Computed values

| crystal | space group | system | functional | remark | result |
|---|---|---|---|---|---|
| ZrHfGe2O8 | I-4m2, tetragonal | - | r2SCAN meta-GGA | - | rms displacement along one axis at 0 K (Hf) 0.027 Å; rms displacement along one axis at 0 K (Zr) 0.031 Å; rms displacement along one axis at 0 K (Ge) 0.032 Å; rms displacement along one axis at 0 K (O) 0.056 Å |
| strontium arsenide | Pnma, orthorhombic | - | HSE06 hybrid DFT | - | electronic permittivity 7.44; refractive index 2.73; birefringence 0.043; reflectance below the gap 0.215; electronic polarisability 25.8 Å³ per formula unit |
| VCoO4 | Cmcm, orthorhombic | for T = 600 K | r²SCAN+U | - | cubic forces at classical thermal displacements percent of harmonic 19; four phonon percent of heat carrying phonons scattering 5; tunnelling percent of conductivity 3 |
| aluminum arsenide | - | - | r²SCAN + spin-orbit coupling | - | undoped conductivity over relaxation time (900 K) 0.00024 ×10¹⁸ per Ω m s |
| GdCuO3 | Pnma | - | r2SCAN meta-GGA | may be too low, without LO-TO splitting | highest phonon frequency 635 cm-1 |
| Ca5BaTe6 | C2/m, monoclinic | for T = 600 K | r²SCAN+rVV10 | - | median free path (heat carriers) 23 nm; median speed (heat carriers) 1.9 km/s; median lifetime (heat carriers) 11 ps |
| Ag2BeSiS4 | I-4 | holes | r²SCAN + spin-orbit coupling | - | Seebeck coefficient at 600 K (doping 1e+18 per cm³) 766 μV/K; Seebeck coefficient at 600 K (doping 1e+19 per cm³) 568 μV/K; Seebeck coefficient at 600 K (doping 1e+20 per cm³) 371 μV/K; Seebeck coefficient at 600 K (doping 1e+21 per cm³) 186 μV/K |
| half-Heusler PtDySb | - | for T = 600 K | r2SCAN meta-GGA | - | lattice thermal conductivity 2.7 W/(m K); isotopically pure lattice thermal conductivity 2.7 W/(m K); lattice thermal conductivity in 100 nm grains 2.1 W/(m K); lattice thermal diffusivity 1.5 mm²/s; isochoric heat capacity 1.74 MJ/(m³ K); heat capacity weighted anharmonic linewidth percent of frequency 2.0 |